Computed values

| formula | symmetry | theory | result |
|---|---|---|---|
| TiGeO3 | R-3 | r2SCAN+U+rVV10 | magnetic moment per atom 0.00 μB/atom |
| Li₂CuFeRh₄O₉ | Cm | r2SCAN+U | resultant moment per magnetic site with spin orientations relaxed 0.00 μ_B |